Relaxed structures from a DFT study of In on Si's site near the interface of amorphous SiO2 on amorphous InGaZnO4

They can include metastable forms and reference structures, such as a clean host or a free molecule. Learned potentials proposed many of the starting structures, and made any amorphous part.

A periodic cell (Ga20In21O150Si34Zn20, net moment 1 μB), relaxed in HSE06:
245
Lattice="11 0 0 0 11 0 0 0 26.3236" pbc="T T T"
O 6.918 4.569 0.127
Si 9.34 10.076 0.067
O 7.652 9.987 0.175
O 9.816 0.547 0.334
O 6.78 1.913 0.591
Zn 8.909 2.139 0.601
O 4.676 3.769 0.62
Zn 0.444 5.827 0.578
O 1.544 7.55 0.562
O 2.17 2.549 0.726
Ga 6.309 0.162 0.751
O 2.263 10.528 0.841
In 5.401 5.834 0.952
O 9.545 6.082 0.979
O 6.67 7.482 1.112
O 10.005 9.061 1.168
In 8.632 7.616 1.887
Zn 2.996 3.904 1.997
Ga 0.899 8.714 1.972
In 1.931 1.042 2.21
O 9.077 3.222 2.182
O 1.045 4.761 2.2
O 6.02 10.745 2.493
O 4.31 5.433 2.697
Zn 4.579 9.391 2.779
Ga 10.701 3.621 2.879
O 2.693 8.478 2.887
O 10.932 7.49 3.117
O 0.742 10.276 3.114
O 5.979 2.839 3.222
O 0.45 2.016 3.324
Zn 7.846 2.496 3.434
O 3.502 10.952 3.409
O 3.118 2.551 3.455
O 8.147 8.553 3.663
Ga 5.532 4.512 3.816
Zn 3.64 7.001 3.789
O 7 5.608 3.933
Zn 0.776 5.914 3.927
Zn 7.398 10.302 3.865
In 5.034 1.205 4.051
O 8.537 0.851 4.226
Ga 2.208 9.879 4.195
O 5.122 8.214 4.306
O 10.347 4.524 4.514
In 10.616 0.632 4.652
In 9.917 8.169 4.807
Zn 6.823 7.393 4.868
O 2.393 6.133 4.957
Ga 2.537 2.201 5.181
O 6.168 10.896 5.29
O 1.708 0.562 5.417
In 8.394 4.936 5.387
O 4.739 4.579 5.475
O 7.274 3.171 5.614
O 2.591 9.017 5.734
O 10.526 9.852 5.718
O 8.562 6.948 5.838
O 4.227 1.874 5.923
Zn 5.054 9.319 6.006
O 0.162 7.015 6.116
O 10.081 1.863 6.312
O 1.847 3.554 6.274
Ga 3.128 4.975 6.306
In 7.907 1.258 6.362
Zn 10.85 3.654 6.354
Ga 1.863 7.528 6.537
Ga 5.629 3.527 6.758
O 6.225 7.961 6.987
O 9.428 4.789 7.296
In 1.98 10.483 7.278
O 2.965 6.378 7.462
Ga 9.995 6.622 7.525
O 8.162 10.523 7.462
O 6.105 1.84 7.616
Zn 10.025 9.834 7.599
O 4.226 10.153 7.577
Ga 4.481 0.973 7.668
O 6.568 4.915 7.694
O 3.97 3.89 7.907
Ga 7.519 8.861 7.916
O 2.718 1.259 8.199
O 1.554 8.618 8.197
O 9.209 8.131 8.262
Zn 10.332 1.655 8.352
Zn 5.695 6.629 8.402
O 8.461 2.234 8.455
Ga 2.366 3.023 8.457
O 0.29 10.984 8.465
Ga 7.942 4.033 8.616
O 0.533 3.256 8.743
O 0.347 6.157 8.795
Ga 6.782 1.492 9.409
In 2.274 6.968 9.411
O 4.338 7.635 9.496
O 6.839 9.128 9.62
O 5.005 0.711 9.682
Ga 10.763 4.677 9.672
In 4.741 9.614 9.731
Zn 4.801 4.082 9.827
O 6.597 3.309 9.939
O 8.932 4.89 9.938
Zn 0.884 9.635 9.999
O 3.091 3.017 10.252
O 6.296 6.145 10.433
O 3.481 5.556 10.568
O 2.827 10.109 10.723
O 7.644 0.727 10.834
In 8.321 9.709 10.932
O 10.284 10.343 10.889
In 3.111 1.108 10.974
O 1.366 7.982 11.101
Ga 7.924 5.838 11.231
O 0.513 4.967 11.336
Ga 4.775 6.733 11.306
O 9.764 2.493 11.46
Zn 2.349 4.283 11.522
O 8.972 7.268 11.696
In 7.742 2.644 11.823
Ga 10.573 0.884 11.893
O 1.269 1.583 11.995
O 4.756 8.498 12.028
O 5.734 2.472 12.358
In 0.116 6.901 12.372
Zn 10.563 3.83 12.636
O 7.588 4.622 12.574
In 2.691 8.893 12.699
O 7.559 9.502 12.849
O 3.602 1.089 13.03
O 4.56 5.705 13.054
O 2.184 6.84 13.386
O 9.922 0.028 13.467
Si 5.092 1.524 13.531
O 2.452 4.157 13.452
Zn 8.5 7.904 13.547
Ga 5.747 9.181 13.528
O 5.909 0.131 13.737
O 10.238 5.49 13.675
O 10.394 8.375 13.737
O 1.372 10.115 13.709
Zn 7.899 0.198 13.847
In 5.938 4.216 13.867
Si 3.119 5.608 13.887
In 1.926 2.05 13.99
O 8.225 2.11 14.025
O 10.865 2.671 14.155
Si 10.86 9.863 14.166
O 6.643 7.719 14.371
O 4.061 9.122 14.473
O 4.991 2.571 14.729
Si 9.475 2.547 14.988
Si 9.764 5.465 15.219
O 8.638 6.636 15.431
O 6.369 5.266 15.511
O 3.453 5.609 15.467
O 9.14 4.023 15.581
Si 6.988 6.706 15.607
O 10.499 10.031 15.754
O 2.039 1.909 15.964
Si 4.036 9.538 16.05
O 9.698 1.524 16.211
O 0.03 5.779 16.154
O 5.461 10.263 16.27
O 2.77 10.434 16.447
O 7.981 10.617 16.398
Si 9.56 10.982 16.653
O 6.323 1.612 16.991
O 4.371 3.664 17.044
Si 3.61 5.062 16.99
O 6.602 7.393 17.014
Si 6.566 0.029 17.129
Si 2.493 0.902 17.1
O 4.084 8.292 17.063
O 2.093 4.936 17.569
Si 0.624 5.599 17.628
Si 5.07 2.382 17.712
O 3.863 1.307 17.872
Si 5.216 7.45 17.855
O 4.506 6.011 17.959
O 9.936 10.832 18.207
O 1.364 0.805 18.262
O 0.717 7.076 18.283
O 10.597 4.73 18.535
O 6.523 10.558 18.68
Si 10.959 0.789 19.032
O 10.232 2.221 19.136
O 5.714 2.762 19.128
O 5.689 8.125 19.263
Si 10.393 3.687 19.745
Si 1.119 7.532 19.761
O 2.644 8.071 19.775
Si 5.864 9.646 19.837
O 3.021 4.683 20.308
O 0.167 8.71 20.302
O 4.343 10.053 20.253
O 0.179 0.282 20.548
In 4.793 3.688 20.551
O 0.713 3.688 20.686
O 9.117 4.071 20.689
O 4.923 5.755 20.778
O 0.976 6.301 20.803
Si 3.329 8.992 20.918
Si 1.659 4.891 21.16
O 6.697 9.791 21.208
Si 0.583 9.922 21.297
O 2.163 9.837 21.639
O 4.052 7.983 21.98
Si 4.905 6.627 22.158
Si 8.791 3.926 22.269
O 6.474 6.905 22.349
O 4.819 2.958 22.377
O 7.476 3.025 22.499
O 1.911 4.84 22.739
O 10.845 9.781 22.704
O 8.903 7.989 22.825
Si 6.786 10.332 22.751
O 6.121 0.784 22.962
O 10.126 3.396 23.007
O 8.515 5.381 22.979
O 8.373 10.563 23.021
Si 6.096 2.386 23.124
Si 7.834 6.847 23.192
O 4.337 5.718 23.385
Si 9.446 9.425 23.38
O 6.187 9.268 23.787
Si 2.913 5.144 23.951
Si 10.563 3.47 24.571
O 5.947 2.812 24.681
O 0.761 2.418 24.816
O 2.983 3.775 24.819
O 2.341 6.402 24.808
O 7.538 6.872 24.795
O 9.677 9.371 24.97
O 3.012 0.991 25.098
O 10.874 4.97 25.149
O 2.844 9.142 25.102
O 9.145 3.197 25.346
Si 2.266 2.427 25.432
In 6.205 8.476 25.633
In 8.693 5.281 25.652
Si 2.752 7.647 25.763
Si 3.22 10.552 25.873
Si 6.018 3.214 26.23
O 4.302 7.335 26.24
O 4.84 10.368 26.25

A periodic cell (Ga20In21O150Si34Zn20, charge -1), relaxed in HSE06:
245
Lattice="11 0 0 0 11 0 0 0 26.3236" pbc="T T T"
O 6.824 4.532 -0.001
Si 9.31 10.096 0.1
O 4.644 10.344 0.146
O 7.633 9.921 0.234
O 6.704 1.865 0.499
O 9.756 0.528 0.568
Zn 8.806 2.105 0.618
O 4.619 3.719 0.597
Zn 0.468 5.832 0.611
O 1.589 7.491 0.554
Ga 6.245 0.101 0.699
O 2.084 2.494 0.705
O 2.009 10.418 0.809
In 5.335 5.785 0.884
O 6.648 7.408 1.024
O 10.032 8.987 1.071
O 9.58 5.981 1.215
In 8.593 7.632 1.807
Ga 0.953 8.78 1.872
Zn 2.975 3.858 1.952
In 1.846 1.018 2.184
O 9.036 3.246 2.169
O 1.071 4.737 2.202
O 6.034 10.782 2.486
O 4.301 5.438 2.666
Zn 4.576 9.425 2.666
O 2.744 8.508 2.831
Ga 10.672 3.646 2.854
O 0.055 7.553 3.104
O 0.725 10.287 3.131
O 5.978 2.856 3.203
O 0.424 2.046 3.329
O 3.472 10.978 3.327
O 3.11 2.555 3.431
Zn 7.84 2.516 3.456
O 8.172 8.58 3.593
Zn 3.665 7.03 3.75
Ga 5.526 4.53 3.782
Zn 7.404 10.322 3.833
O 6.992 5.625 3.906
Zn 0.819 5.935 3.867
In 5.017 1.21 3.995
O 8.539 0.868 4.232
Ga 2.225 9.874 4.152
O 5.144 8.254 4.256
O 10.35 4.561 4.489
In 10.619 0.64 4.646
In 9.954 8.183 4.738
Zn 6.842 7.429 4.795
O 2.419 6.165 4.938
Ga 2.534 2.216 5.152
O 6.171 10.922 5.267
O 1.715 0.575 5.401
In 8.402 4.98 5.352
O 4.747 4.593 5.45
O 7.296 3.2 5.595
O 2.6 9.032 5.704
O 10.494 9.863 5.708
O 8.567 6.996 5.78
O 4.228 1.882 5.886
Zn 5.076 9.338 5.966
O 0.171 7.04 6.102
In 7.91 1.27 6.341
O 10.092 1.886 6.299
O 1.853 3.573 6.252
Zn 10.852 3.681 6.307
Ga 3.138 4.991 6.28
Ga 1.879 7.538 6.505
Ga 5.646 3.55 6.728
O 6.227 7.984 6.977
O 9.432 4.823 7.268
In 1.988 10.498 7.251
O 2.973 6.388 7.445
Ga 10.014 6.647 7.509
O 4.238 10.168 7.545
O 8.156 10.553 7.48
Ga 4.49 0.99 7.621
O 6.112 1.865 7.587
Zn 10.023 9.849 7.585
O 6.573 4.935 7.679
O 3.981 3.902 7.883
Ga 7.522 8.879 7.902
O 2.733 1.272 8.18
O 9.21 8.143 8.247
O 1.575 8.635 8.179
Zn 10.346 1.675 8.325
O 8.472 2.256 8.433
Ga 2.377 3.036 8.435
Zn 5.705 6.649 8.383
O 0.298 10.997 8.443
Ga 7.955 4.053 8.589
O 0.547 3.271 8.732
O 0.356 6.177 8.788
Ga 6.797 1.508 9.38
In 2.288 6.985 9.393
O 4.351 7.65 9.485
O 6.848 9.133 9.614
O 5.024 0.724 9.652
Ga 10.779 4.691 9.661
In 4.751 9.631 9.694
Zn 4.816 4.096 9.8
O 6.611 3.324 9.916
O 8.947 4.897 9.919
Zn 0.906 9.649 9.982
O 3.106 3.032 10.232
O 6.312 6.161 10.422
O 3.498 5.57 10.55
O 2.848 10.122 10.704
O 7.664 0.74 10.802
In 8.334 9.725 10.917
O 10.302 10.352 10.869
In 3.14 1.121 10.95
O 1.387 7.995 11.093
Ga 7.94 5.842 11.215
O 0.531 4.973 11.326
Ga 4.79 6.744 11.298
O 9.787 2.503 11.45
Zn 2.372 4.297 11.511
O 8.996 7.261 11.687
In 7.764 2.647 11.803
Ga 10.597 0.891 11.878
O 1.295 1.584 11.977
O 4.765 8.502 12.033
O 5.757 2.457 12.325
In 0.142 6.905 12.363
Zn 10.584 3.837 12.636
O 7.608 4.622 12.555
In 2.713 8.908 12.707
O 7.583 9.506 12.835
O 3.63 1.085 13.005
O 4.585 5.705 13.036
O 9.939 0.033 13.444
O 2.477 4.167 13.44
O 2.214 6.849 13.375
Si 5.121 1.52 13.508
Zn 8.521 7.902 13.534
Ga 5.765 9.184 13.528
O 5.936 0.127 13.729
O 10.278 5.494 13.677
O 10.415 8.382 13.713
O 1.385 10.123 13.716
Zn 7.92 0.204 13.84
In 5.962 4.213 13.857
Si 3.148 5.616 13.881
In 1.953 2.049 13.971
O 8.249 2.114 14.015
O 10.888 2.663 14.144
Si 10.867 9.868 14.159
O 6.662 7.721 14.355
O 4.091 9.149 14.488
O 5.038 2.565 14.704
Si 9.5 2.545 14.985
Si 9.793 5.473 15.221
O 8.658 6.641 15.405
O 6.402 5.264 15.491
O 3.495 5.627 15.456
O 9.171 4.025 15.568
Si 7.008 6.707 15.593
O 10.462 10.021 15.734
O 2.114 1.929 15.932
Si 4.064 9.559 16.072
O 9.718 1.515 16.201
O 0.037 5.805 16.171
O 5.474 10.304 16.315
O 2.795 10.452 16.46
O 7.973 10.645 16.47
Si 9.561 10.979 16.671
O 4.387 3.662 16.998
Si 3.627 5.057 16.981
O 6.614 7.387 16.996
Si 2.533 0.936 17.097
O 6.332 1.648 17.114
O 4.107 8.289 17.057
Si 6.561 0.062 17.215
O 2.105 4.927 17.522
Si 0.636 5.575 17.646
Si 5.066 2.441 17.808
O 3.876 1.333 17.905
Si 5.237 7.444 17.855
O 4.526 6.001 17.969
O 1.357 0.864 18.201
O 9.983 10.798 18.206
O 0.727 7.03 18.342
O 10.614 4.657 18.499
O 6.505 10.564 18.759
Si 10.991 0.784 19.023
O 10.188 2.17 19.144
O 5.631 2.929 19.202
O 5.718 8.113 19.248
Si 10.382 3.645 19.741
Si 1.089 7.443 19.85
O 2.636 7.926 19.904
Si 5.839 9.609 19.885
O 2.974 4.859 20.333
O 0.179 8.683 20.339
O 4.302 9.959 20.268
O 0.305 0.26 20.51
In 4.835 4.151 20.525
O 9.086 4.054 20.638
O 0.684 3.614 20.682
O 0.809 6.22 20.861
Si 3.35 8.877 21.002
Si 1.633 4.837 21.142
O 5.698 5.882 21.125
O 6.632 9.699 21.291
Si 0.631 9.904 21.301
O 2.183 9.732 21.722
O 4.148 7.934 22.057
O 4.743 3.089 22.24
Si 8.721 4.03 22.212
Si 5.071 6.624 22.361
O 7.413 3.161 22.527
O 6.064 0.909 22.692
O 1.803 4.739 22.748
O 10.833 9.882 22.683
Si 6.756 10.47 22.739
O 8.455 5.541 22.767
O 8.83 8.163 22.834
O 8.356 10.731 22.924
Si 5.986 2.491 22.988
O 10.032 3.518 23.021
O 6.341 7.139 23.281
Si 9.415 9.601 23.34
O 4.263 5.627 23.38
Si 7.96 6.927 23.372
Si 2.848 5.055 23.907
O 6.184 9.693 24.022
O 5.797 2.746 24.598
Si 10.503 3.458 24.564
O 0.677 2.368 24.771
O 2.914 3.697 24.813
O 2.28 6.32 24.786
O 9.656 9.618 24.927
O 8.075 6.942 25
O 2.892 0.903 25.123
O 2.798 9.082 25.085
O 10.839 4.911 25.249
Si 2.176 2.364 25.405
O 9.104 3.135 25.361
In 6.298 8.329 25.479
Si 2.746 7.568 25.7
In 8.736 5.17 25.889
Si 3.088 10.474 25.91
Si 5.926 3.158 26.131
O 4.317 7.268 26.114

A periodic cell (Ga20In21O150Si34Zn20, charge +3), relaxed in HSE06:
245
Lattice="11 0 0 0 11 0 0 0 26.3236" pbc="T T T"
O 6.931 4.54 0.105
Si 9.335 10.065 0.08
O 4.732 10.297 0.145
O 7.644 9.977 0.206
O 9.809 0.538 0.324
O 6.738 1.881 0.387
Zn 8.915 2.132 0.53
O 1.656 7.443 0.523
O 4.66 3.78 0.575
Zn 0.53 5.806 0.643
Ga 6.281 0.151 0.745
O 2.196 2.465 0.73
O 2.072 10.381 0.814
In 5.479 5.816 1.017
O 9.636 6.01 1.124
O 6.802 7.416 1.15
O 10.061 9.052 1.139
Ga 0.993 8.776 1.877
Zn 3.032 3.88 1.982
In 8.76 7.608 1.964
O 9.133 3.191 2.121
In 1.896 0.998 2.199
O 1.123 4.732 2.23
O 6.076 10.842 2.513
O 4.35 5.426 2.71
Zn 4.609 9.443 2.682
O 2.718 8.499 2.844
Ga 10.736 3.621 2.867
O 10.986 7.538 3.089
O 0.75 10.297 3.141
O 6.062 2.882 3.207
O 3.507 10.978 3.324
O 0.512 2.047 3.382
Zn 7.906 2.454 3.367
O 3.201 2.563 3.442
Zn 3.691 7.035 3.741
O 8.213 8.602 3.699
Ga 5.584 4.535 3.835
O 7.043 5.651 3.921
Zn 0.813 5.947 3.901
Zn 7.414 10.335 3.886
In 5.032 1.261 3.991
O 5.166 8.273 4.199
Ga 2.25 9.885 4.159
O 8.575 0.872 4.253
O 10.36 4.548 4.481
In 10.652 0.647 4.688
Zn 6.864 7.446 4.819
In 10.003 8.215 4.81
O 2.433 6.199 4.946
Ga 2.55 2.257 5.141
In 8.431 4.955 5.34
O 6.151 10.977 5.279
O 1.775 0.605 5.417
O 4.79 4.651 5.484
O 7.271 3.222 5.696
O 2.713 9.066 5.703
O 8.644 6.966 5.847
O 10.655 9.865 5.76
O 4.265 1.963 5.916
Zn 5.034 9.389 5.91
O 0.239 7.032 6.106
O 1.847 3.613 6.203
O 10.074 1.895 6.325
Zn 10.865 3.678 6.314
Ga 3.144 4.996 6.267
In 7.885 1.278 6.371
Ga 1.954 7.567 6.469
Ga 5.624 3.532 6.754
O 6.212 7.992 6.837
In 2.014 10.529 7.245
O 9.408 4.784 7.283
O 3.191 6.478 7.397
O 8.18 10.488 7.368
Ga 9.996 6.643 7.465
Ga 4.507 1.022 7.596
Zn 10.037 9.851 7.611
O 4.273 10.208 7.569
O 6.111 1.873 7.709
O 6.433 4.894 7.848
Ga 7.516 8.829 7.829
O 3.926 3.954 7.884
Zn 5.282 6.682 7.981
O 1.608 8.642 8.138
O 2.788 1.284 8.271
Zn 10.354 1.686 8.314
O 9.207 8.133 8.271
O 0.336 0.021 8.432
O 8.457 2.216 8.533
Ga 2.405 3.056 8.506
Ga 7.945 4.04 8.588
O 0.568 3.263 8.741
O 0.384 6.152 8.719
In 2.249 7.01 9.354
O 4.348 7.713 9.441
Ga 6.816 1.495 9.529
O 6.837 9.16 9.529
Ga 10.778 4.692 9.628
Zn 4.929 4.287 9.724
In 4.762 9.678 9.687
O 5.076 0.723 9.827
O 8.941 4.944 9.881
Zn 0.913 9.691 9.927
O 6.626 3.294 10.087
O 3.186 3.096 10.269
O 3.44 5.671 10.52
O 6.22 6.044 10.54
O 2.825 10.156 10.724
O 10.214 10.321 10.707
In 8.352 9.506 10.839
In 3.163 1.163 10.892
O 7.678 0.759 11.068
Ga 7.938 5.926 11.106
O 1.346 8.048 11.055
Ga 4.744 6.876 11.181
O 0.544 5.011 11.282
O 9.793 2.597 11.385
Zn 2.415 4.339 11.503
Ga 10.456 0.899 11.627
O 8.954 7.374 11.593
O 1.217 1.433 11.826
In 7.785 2.801 11.857
O 4.722 8.59 12.009
In 0.125 6.913 12.289
Zn 10.739 3.815 12.617
O 7.742 4.792 12.564
In 2.655 8.995 12.613
O 7.481 9.441 12.753
O 5.742 2.752 12.851
O 3.589 1.234 13.028
O 4.512 5.96 13.013
O 9.898 0.05 13.264
Zn 7.843 0.293 13.274
O 2.441 4.344 13.41
O 2.129 7.044 13.419
Zn 8.486 7.917 13.511
Ga 5.731 9.212 13.494
In 5.995 4.65 13.613
O 10.303 5.494 13.621
O 10.381 8.4 13.617
O 5.888 0.195 13.713
Si 5.025 1.556 13.695
Si 3.056 5.775 13.79
O 1.315 10.221 13.772
In 1.634 1.449 13.872
O 8.205 2.089 13.942
O 10.846 2.598 14.112
Si 10.74 9.899 14.064
O 6.65 7.747 14.428
O 4.082 9.264 14.488
Si 9.441 2.488 14.92
Si 9.791 5.396 15.139
O 4.771 2.253 15.17
O 3.483 5.741 15.392
O 8.668 6.575 15.375
O 9.103 3.981 15.475
O 6.308 5.277 15.485
Si 7.042 6.689 15.601
O 10.247 10.014 15.609
O 1.895 1.764 15.82
O 0.052 5.606 16.119
Si 4.048 9.636 16.062
O 9.606 1.493 16.183
O 5.339 10.563 16.388
O 2.691 10.348 16.54
O 7.87 10.649 16.701
Si 9.463 10.957 16.652
Si 4.836 2.272 16.765
Si 3.567 5.215 16.857
Si 2.342 0.862 17.037
O 4.264 8.339 17
O 6.726 7.285 17.073
O 6.281 1.783 17.314
O 4.492 3.849 17.255
Si 6.491 0.148 17.35
O 3.743 1.479 17.623
O 2.153 4.976 17.575
Si 0.555 5.427 17.618
Si 5.349 7.539 17.846
O 4.474 6.111 17.971
O 10.051 10.662 18.119
O 1.341 0.9 18.278
O 0.466 6.879 18.309
O 10.691 4.356 18.45
O 6.312 10.652 18.874
Si 10.968 0.607 19.052
O 10.083 1.937 19.281
In 4.5 4.48 19.344
O 5.772 8.104 19.288
O 2.49 7.877 19.641
Si 10.396 3.435 19.751
Si 0.983 7.269 19.776
Si 5.757 9.608 19.965
O 4.193 9.803 20.314
O 0.043 8.362 20.483
O 0.35 10.948 20.459
O 9.151 3.992 20.646
O 3.093 4.176 20.6
O 0.688 3.368 20.703
O 1.043 5.935 20.667
O 5.64 5.387 20.822
Si 3.235 8.631 20.871
O 5.849 3.545 20.957
Si 1.666 4.541 21.19
Si 0.565 9.636 21.35
O 6.563 9.758 21.334
O 4.042 7.451 21.662
O 2.111 9.35 21.762
O 5.251 2.945 21.893
Si 5.056 6.295 22.119
Si 8.93 3.953 22.247
O 7.753 2.889 22.613
O 6.396 6.964 22.644
O 10.782 9.802 22.721
O 1.812 4.691 22.783
O 8.485 5.396 22.818
O 8.842 8.029 22.798
Si 6.714 10.319 22.857
O 6.06 0.824 22.975
O 10.273 3.53 23.006
O 8.297 10.581 23.075
Si 6.379 2.359 23.183
O 4.384 5.279 23.176
Si 7.88 6.827 23.242
Si 9.392 9.441 23.4
Si 2.936 4.943 23.895
O 6.079 9.369 23.954
O 5.865 2.979 24.544
Si 10.62 3.49 24.593
O 2.562 6.275 24.735
O 0.737 2.357 24.849
O 3.023 3.574 24.755
O 7.72 6.836 24.856
O 9.626 9.352 24.977
O 2.965 0.847 25.129
O 2.902 9.028 25.091
O 10.946 4.952 25.238
O 9.154 3.215 25.283
Si 2.249 2.298 25.44
Si 2.863 7.524 25.732
In 6.306 8.393 25.698
In 8.771 5.256 25.807
Si 3.155 10.419 25.924
Si 5.984 3.236 26.17
O 4.42 7.27 26.228
